Simulation summary

C₂N₂ in Pbca, (001) facet by DFT-r2SCAN => VBM depth below vacuum 9.10 eV
Cu₉Al₂₇As₁₈TeSe₁₇ in Pmm2, (100) facet by DFT-r2SCAN => VBM depth below vacuum 4.77 eV